First-principles data

Crystal	Symmetry	System	Method	Remark	Result
Si	#227	undissociated screw dislocation with interstitial Ru at its core,, Burgers vector 1/2⟨110⟩, line along ⟨110⟩, core structure: glide set, reconstructed with a double period, one defect per 15.4 Å of line	dielectric-dependent r2SCAN hybrid on r2SCAN geometries	the same calculation in r2SCAN missed its lab check	E_b to the dislocation (q = 0, E_b > 0 attractive) 0.95 eV
N adsorbed on clean Al(100), coverage 18.9 nm⁻²	-	reaction NH3(g) → N(surface) + 3/2 H2(g), 1.27 nm² surface cell	rev-vdW-DF2//r2SCAN+rVV10	r2SCAN+rVV10 missed its lab check; a rebuilt layer, which a real surface needn't reach	mean differential reaction energy over the range from zero to this coverage -1.47 eV